First-principles data

Q: What does GGA-PBEsol give for the (10-11) face of rhombohedral Ir2PdSn4 in No. 166 (film 7.2 angstroms in thickness)?
A: The WF is 4.40 eV.

Task: estimate the r2SCAN-L result for tetragonal VPt in No. 123.
Answer: density of states within about 0.4 eV of the Fermi energy 0.814 states/eV per atom

Q: What does WC give for a (0001) slab of AuCu2Sn4 (thickness t ≈ 9 Å (ordered-cell indices))?
A: The density of states within about 0.2 eV of the Fermi energy is 0.484 states/eV per atom.

Q: What does r2SCAN+rVV10 give for the (010) face of orthorhombic ordered Hg0.25Zn0.75S0.25Te0.75 in No. 38 (film 21.2 angstroms in thickness)?
A: The surface energy σ is 0.47 J/m^2.